Simulation summary

Formula, Space group, Case, Theory, Theoretical minimum direct band gap [eV], measured
monoclinic Mg3GeO4, "Cm, #8", -, HSE06@PBE, 3.725, -
SnSSe, -, nanosheet, HSE06+SOC, 2.090, -
orthorhombic Ga3As2Sb, "Imm2, #44", -, HSE06@PBE, 0.799, -
cubic ordered Sc0.75In0.25N, "P-43m, #215", +1% equibiaxial strain in (111), GW (G0W0 from PBEsol), 2.869, -
monoclinic ordered Ge0.5Si2.5N4, "Pm, #6", -, HSEsol, 5.514, -
tetragonal ordered Hf0.5Ti0.5S2, "P-4m2, #115", -, r2SCAN+SOC, 0.568, -
triclinic SbI3Cl8, "P-1, #2", uniaxial strain ∥ [100]: +0.5%, optB88-vdW, 0.914, -
cubic ordered RbTa0.5Nb0.5O3, "Fm-3m, #225", at the lattice parameters of K2TaNbO6, HSE06@PBE, 3.585, -
tetragonal Be3CdO4, "I-42m, #121", at the lattice parameters of Be3ZnO4, DFT (PBE), 3.362, -
rhombohedral InGaZnO4, "R3m, #160", -, vdW-DF-cx, 1.180, InGaZnO4 (R-3m): band gap = 3.5 eV (single crystal)
monoclinic ordered Rb0.5Na0.5HO, "Pm, #6", uniaxial strain ∥ [001]: -3%, GW (G0W0 from PBE), 5.266, -
trigonal ordered Ga0.75Al0.25As, "P3m1, #156", "uniaxial ε_[0001] = +3.6%, ε_⊥ = 0", GW (G0W0 from PBE), 1.050, "Ga0.75Al0.25As (alloy, F-43m): band gap = 1.81 eV (film, 300 K, direct, reflectivity)"